Computed values

## the first intermediate in the aqueous cleavage of the Si-Ge bond of Si(GeH3)3-GeH3 (a cluster model of SiGe) by HF, 3 further explicit waters, etchant at 1 mol/L, associative path; at this point: adduct
B3LYP-D4/C-PCM results
silicon–germanium separation along the bond to the leaving group: 2.398 Å
new-bond length d(Si–F): 1.913 Å
angle subtended at the central atom by the added group and the leaving group: 90 degrees